At the r²SCAN level, Y4GeSiC (space group Cmcm, orthorhombic) shows a Ge-site Vzz of -6.77 ×10²¹ V/m², an asymmetry parameter η of the Ge EFG tensor of 0.00, a Ge quadrupolar coupling constant CQ (absolute value) of 32.1 MHz, a highest ν_NQR(Ge) of 5.35 MHz, a Si-site Vzz of -2.65 ×10²¹ V/m² and an asymmetry parameter η of the Si EFG tensor of 0.00.

According to r²SCAN, the Ni-Pt-Zn compound Ni3Pt2Zn4 (space group C2/m, monoclinic) has an average volume per atom of 12.7 Å³/atom.

According to r²SCAN, CaNi2Ir3 (space group P6/mmm) has a ρ × λ (worst axis) of 11.1 ×10⁻¹⁶ Ω m².

According to r2SCAN shifted to the HSE06 gap, Li2CaNpF8 (space group C2) has a long-wavelength limit of the optical refractive index n∞ of 1.51, an optical permittivity ε_opt of 2.28, a refractive index at 589 nm of 1.52, a Δn (long-wavelength limit) of 0.027, a birefringence at 589 nm of 0.029 and an Abbe number Vd of 77.

According to r²SCAN, La5Fe2Au (space group I4/mcm) has a Fermi-level DOS including spin-orbit effects of 0.91 per eV per atom.

At the r²SCAN level, the Ni-Pt-Cu compound NiPtCu (space group Imm2, orthorhombic) shows an average volume per atom of 12.7 Å³/atom.

According to r²SCAN, the Ce-Rh-Sn compound Ce2Rh3Sn5 (space group Cmc21, orthorhombic) has a formation energy of -0.76 eV/atom.

At the r²SCAN level, the molybdenum nickel phosphide MoNiP2 (space group P63/mmc, hexagonal) shows a shear modulus of 117 GPa, an E of 293 GPa, a Poisson's ratio ν of 0.26, a mass per unit volume of 6.72 g/cm^3, an inverse volume compressibility of 199 GPa and a universal anisotropy factor AU of 0.24.

At the r²SCAN level, the Pt-Cu-Zn compound PtCuZn4 (space group C2/m, monoclinic) shows a ρ × λ (worst axis) of 9.45 ×10⁻¹⁶ Ω m².

At the r²SCAN level, FeNi2Au (space group I4/mmm) shows a magnetic moment of 1.10 μB per atom.

At the r2SCAN+U level, CsZnMoF6 (space group Imma) shows a dNN(Zn–F) of 1.96 angstrom, a dNN(Mo–F) of 2.05 angstrom and a dNN(Cs–F) of 3.12 angstrom.

At the r²SCAN level, the strontium tantalum vanadium oxide SrTa2V2O11 (space group Cm, monoclinic) shows an E_hull of 0.0 meV atom⁻¹, an energy of cohesion of 6.61 eV/atom, a mass per unit volume of 5.09 g/cm^3 and a DFT+SOC formation energy of -2.968 eV/atom.